harmonic transition-state theory on rev-vdW-DF2 gives CH₃Br* → CH₃* + Br* on Mo(111) (remark: this method missed its lab check on barriers) a log10(k1/s⁻¹), forward step, T = 200 °C of 11.6, a log10(k1/s⁻¹), forward step, T = 300 °C of 11.8, a log10(k1/s⁻¹), forward step, T = 400 °C of 11.9, a common logarithm of the rate constant of the back reaction in s⁻¹ per site, at 300 °C and unit coverages of -8.8 and a log10 of the reaction probability per incident gas molecule at 300 °C of 0.0.